Na<sub>2</sub>CrO<sub>3</sub> (space group No. 12)
functional: r2SCAN+U
maximum on-site magnetic moment: 1.72 μ_B
magnetization: 0.00 T
energy gain of the FM state over the most stable alternative spin configuration: -6 meV per magnetic atom

LaTh<sub>2</sub>PS<sub>4</sub> (space group No. 26)
functional: r2SCAN meta-GGA
net spin moment: 0.00 μB per atom

LiAgTe<sub>2</sub>F<sub>10</sub> (space group No. 5)
functional: r2SCAN+D4
average volume per atom: 15.0 A^3/atom

Ba2CuOsO6 (space group I4/mmm)
functional: r2SCAN meta-GGA
average volume per atom: 13.3 A^3/atom

Mg<sub>3</sub>PoSe<sub>2</sub> (space group No. 119)
functional: r2SCAN+rVV10
net spin moment: 0.00 μB per atom

H<sub>2</sub>PO<sub>2</sub>Cl (space group No. 1)
functional: r2SCAN+D4
formation enthalpy: -1.23 eV atom⁻¹

HfTeSe (space group P3m1)
functional: HSE06 hybrid DFT
calculated minimum direct band gap: 1.34 eV

MgMnCu4 (space group F-43m)
functional: r2SCAN meta-GGA
volumetric mass density: 6.83 g cm⁻³
E<sub>hull</sub> (compound itself excluded from the hull): 19 meV/atom
crystal binding energy relative to isolated atoms: 3.49 eV atom⁻¹
DOS(E<sub>F</sub>): 0.44 per eV per atom

PrThAsTe (space group R3m)
functional: r2SCAN+rVV10
volumetric mass density: 8.03 g cm⁻³
E<sub>hull</sub> (compound itself excluded from the hull): 22 meV/atom
DOS(E<sub>F</sub>): 0.37 per eV per atom

Cu<sub>5</sub>ScS<sub>4</sub> (space group No. 10)
functional: HSE06 hybrid DFT
calculated minimum direct band gap: 1.87 eV

La<sub>2</sub>CdSe<sub>4</sub> (space group No. 122)
functional: r2SCAN+rVV10
volumetric mass density: 6.42 g cm⁻³
E<sub>hull</sub> (compound itself excluded from the hull): 74 meV/atom
crystal binding energy relative to isolated atoms: 4.76 eV atom⁻¹
lab value: La2CdSe4 (Th3P4 type, I-43d): density = 6.5 g/cm³

K<sub>3</sub>Cu<sub>8</sub>Te<sub>2</sub>S<sub>4</sub> (space group No. 12)
functional: r2SCAN meta-GGA
average volume per atom: 19.8 A^3/atom

Na<sub>2</sub>Te<sub>2</sub>O<sub>5</sub> (space group No. 15)
functional: r2SCAN+rVV10
bulk modulus B: 40 GPa

HfMn<sub>2</sub>B<sub>4</sub> (space group No. 71)
functional: r2SCAN meta-GGA
average volume per atom: 9.2 A^3/atom

alpha-Al<sub>2</sub>O<sub>3</sub>
functional: r2SCAN meta-GGA
clamped-ion permittivity ε<sub>∞</sub> computed with the r2SCAN functional: 3.05
lab value: electronic permittivity = 3.1 (single crystal, 300 K)

NpPd<sub>2</sub>Si<sub>2</sub> (space group No. 139)
functional: r2SCAN meta-GGA
volumetric mass density: 9.65 g cm⁻³
E<sub>hull</sub> (compound itself excluded from the hull): -67 meV/atom
crystal binding energy relative to isolated atoms: 5.22 eV atom⁻¹
DOS(E<sub>F</sub>): 0.56 per eV per atom